Calculated properties

With LDA, we obtain for K3Na3Sb2AsH3 (space group R3) an effective mass of electrons of 0.19 m_0.

With PBEsol, we obtain for GaIO6Sn (space group No. 149) an effective mass of electrons of 0.36 m_0.

Calculations on BrCl3CsNbO (space group No. 1) with r²SCAN (remark: doubtful) yield an effective mass of electrons of 3.27 m_0.

With PBEsol, we obtain for Cd3HgS2Se2 (space group Pmm2) (remark: doubtful: the gap is so narrow that the bands may be inverted) an effective mass of electrons of 0.04 m_0.

With HSE06, we obtain for BeCd3HgTe5 (beryllium cadmium mercury telluride) (space group No. 1) an effective mass of electrons of 0.11 m_0.

Calculations on La4O4TeS (space group Cmmm) with r²SCAN yield an effective mass of electrons of 0.75 m_0.

With HSE06, we obtain for Mg3S2SeTe3Zn3 (space group No. 8) an effective mass of electrons of 0.19 m_0.

Calculations on K2C4N4IBr (space group C2/m) with SCAN+rVV10 yield an effective mass of electrons of 1.09 m_0.

With MVS, we obtain for Ag2AlBS4 (space group No. 82) an effective mass of electrons of 0.42 m_0.

With HSE06, we obtain for N4Nb4O3S (space group No. 1) (remark: doubtful) an effective mass of electrons of 0.80 m_0.

Calculations on LaPdAs (lanthanum palladium arsenide) (space group No. 216) with AM05 yield an effective mass of electrons of 0.40 m_0.

Calculations on Sc5AgSe8 (scandium silver selenide) (space group No. 216) with LDA yield an effective mass of electrons of 0.55 m_0.

Calculations on KNa2Au3P2 (potassium sodium gold phosphide) (space group No. 166) with rev-vdW-DF2 (remark: doubtful: the gap is so narrow that the bands may be inverted) yield an effective mass of electrons of 0.22 m_0.

Calculations on ordered RbMg0.5Cd0.5F3 (space group No. 225) with r²SCAN yield an effective mass of electrons of 0.54 m_0.

Calculations on NaAgC2 (space group P4/mmm) with TPSS yield an effective mass of electrons of 0.38 m_0.

With r²SCAN, we obtain for AlCLaN2O2 (space group No. 156) an effective mass of electrons of 1.32 m_0.

With r²SCAN, we obtain for AgSr2Br5 (silver strontium bromide) (space group No. 15) an effective mass of electrons of 0.35 m_0.

Calculations on intermetallic LiZrIrPb (space group No. 216) with HSE06 yield an effective mass of electrons of 4.50 m_0.

Calculations on Ag4Br3I (space group I-42m) with PBEsol yield an effective mass of electrons of 0.17 m_0.

With HSE06, we obtain for ScNbO4 (scandium niobium oxide) (space group No. 36) an effective mass of electrons of 1.42 m_0.

With PBEsol, we obtain for K2PdSe2 (potassium palladium selenide) (space group No. 36) an effective mass of electrons of 0.60 m_0.

With r²SCAN, we obtain for Ge2MgO5 (space group No. 63) an effective mass of electrons of 0.32 m_0.

Calculations on NaGaIn2F6 (sodium gallium indium fluoride) (space group No. 166) with HSE06 yield an effective mass of electrons of 0.47 m_0.

Calculations on ordered Cd0.25Hg0.5Zn0.25Te (space group No. 25) with r²SCAN yield an effective mass of electrons of 0.03 m_0.